Calculated properties

| Compound | Symmetry | System | Theory | Remark | Result |
|---|---|---|---|---|---|
| δ-WC | - | +1% biaxial strain in the (0001) plane, other dimensions held | r2SCAN | - | electronic DOS in a window of about ±0.2 eV centered on the Fermi energy 0.137 states/eV per atom; strain energy per atom 6.106 meV atom⁻¹; average of the two in-plane principal stresses (tension taken as positive) 9.205 GPa |
| Fe2Co3Ni3 | Fmmm | - | PBEsol | - | electronic DOS in a window of about ±0.2 eV centered on the Fermi energy 0.836 states/eV per atom; DOS spin polarization near E_F -59.22 %; G_VRH 107.0 GPa; VRH Young's modulus 276.3 GPa; largest local spin magnetic moment μ_spin 2.654 μ_B |
| TaNbCN | P4/mmm | +2.4% biaxial strain in the (001) plane, other dimensions held | r2SCAN | - | electronic DOS in a window of about ±0.2 eV centered on the Fermi energy 0.410 states/eV per atom; mean carrier speed at the Fermi energy 8.695 10⁵ m/s; strain energy per atom 30.72 meV atom⁻¹; average of the two in-plane principal stresses (tension taken as positive) 17.79 GPa |
| ordered Mg0.75Zn0.25S | Pm-3m, No. 221 | on the lattice of Mg3ZnSe4 | LDA | doubtful | electronic DOS in a window of about ±0.2 eV centered on the Fermi energy 0.026 states/eV per atom |
| MnCoSn | P63/mmc, No. 194 | - | PBEsol | - | electronic DOS in a window of about ±0.2 eV centered on the Fermi energy 0.770 states/eV per atom; DOS spin polarization near E_F -18.27 %; largest local spin magnetic moment μ_spin 2.829 μ_B |
| ScTaPd6 | P4/mmm, No. 123 | - | PBEsol | doubtful | electronic DOS in a window of about ±0.2 eV centered on the Fermi energy 0.221 states/eV per atom |
| rutile TaO2 | P42/mnm | - | PBE | - | electronic DOS in a window of about ±0.2 eV centered on the Fermi energy 0.405 states/eV per atom |
| CoB | Pnma | +2% uniaxial strain along [100], other dimensions held | PBE | doubtful | electronic DOS in a window of about ±0.2 eV centered on the Fermi energy 0.224 states/eV per atom |
| TaVS5 | Pm | - | r2SCAN | - | electronic DOS in a window of about ±0.2 eV centered on the Fermi energy 0.402 states/eV per atom |
| K2Ge2CS | P3m1, No. 156 | - | PBEsol | - | electronic DOS in a window of about ±0.2 eV centered on the Fermi energy 0.717 states/eV per atom |
| HfNb3 | P4/mmm | - | PBE | - | electronic DOS in a window of about ±0.2 eV centered on the Fermi energy 1.496 states/eV per atom; mean carrier speed at the Fermi energy 4.136 10⁵ m/s |
| L10 NiZn | - | - | LAK | - | electronic DOS in a window of about ±0.2 eV centered on the Fermi energy 0.300 states/eV per atom |
| Ta4VN5 | P-6m2, No. 187 | +1.6% biaxial strain in the (0001) plane | SCAN | - | electronic DOS in a window of about ±0.2 eV centered on the Fermi energy 0.059 states/eV per atom; strain energy per atom 12.21 meV atom⁻¹; average of the two in-plane principal stresses (tension taken as positive) 12.07 GPa |
| Mo3PdPt2Si3 | P3m1, No. 156 | - | PBE | - | electronic DOS in a window of about ±0.2 eV centered on the Fermi energy 0.558 states/eV per atom |
| BaLi2 | P6/mmm, No. 191 | on the lattice of BaAu2 | PBE+D3(BJ) | - | electronic DOS in a window of about ±0.2 eV centered on the Fermi energy 0.747 states/eV per atom; mean carrier speed at the Fermi energy 3.850 10⁵ m/s |
| TaWS3Se | P3m1, No. 156 | - | rSCAN | - | electronic DOS in a window of about ±0.2 eV centered on the Fermi energy 0.403 states/eV per atom |
| NaCl-type NbC | - | - | PBE | - | electronic DOS in a window of about ±0.2 eV centered on the Fermi energy 0.372 states/eV per atom; mean carrier speed at the Fermi energy 8.016 10⁵ m/s |
| MoReS4 | - | sheet | r²SCAN+SOC | - | electronic DOS in a window of about ±0.2 eV centered on the Fermi energy 0.442 states/eV per atom |
| Re3Sb2S3 | P-62m, No. 189 | - | PBEsol | - | electronic DOS in a window of about ±0.2 eV centered on the Fermi energy 0.598 states/eV per atom |
| half-Heusler MgAuSn | F-43m, No. 216 | - | PBE+D3(BJ) | - | electronic DOS in a window of about ±0.2 eV centered on the Fermi energy 0.325 states/eV per atom; mean carrier speed at the Fermi energy 10.58 10⁵ m/s; G_VRH 23.08 GPa; VRH Young's modulus 62.69 GPa; elastic stiffness constant C11 106.8 GPa; elastic stiffness constant C12 57.19 GPa |
| Co4HfZrSi4 | Cmmm | at 10 GPa | PBEsol | - | electronic DOS in a window of about ±0.2 eV centered on the Fermi energy 0.480 states/eV per atom |
| NaAgSc2Te2Se2 | P4/mmm, No. 123 | +3.6% shear strain between [110] and [001] | LAK | - | electronic DOS in a window of about ±0.2 eV centered on the Fermi energy 0.222 states/eV per atom; strain energy per atom 2.688 meV atom⁻¹; τ 0.926 GPa |
| CuZr | Cmcm, No. 63 | +1.5% biaxial strain in the (100) plane | optB86b-vdW | - | electronic DOS in a window of about ±0.2 eV centered on the Fermi energy 0.995 states/eV per atom; mean carrier speed at the Fermi energy 2.339 10⁵ m/s |
| rock-salt TiN | Fm-3m | -3.6% uniaxial strain along [111], other dimensions held | PBE | - | electronic DOS in a window of about ±0.2 eV centered on the Fermi energy 0.403 states/eV per atom; mean carrier speed at the Fermi energy 7.228 10⁵ m/s; strain energy per atom 20.34 meV atom⁻¹; uniaxial stress σ (positive in tension) -18.99 GPa |